Calculated properties

HISS predicts that SiU3 (I4/mcm) ((100) biaxial strain, ε = +2.4%) (remark: doubtful: the average over energy may be far from the value at the Fermi level itself, and can even change the other way) has a density of states within about 0.2 eV of the Fermi energy of 0.827 states/eV per atom.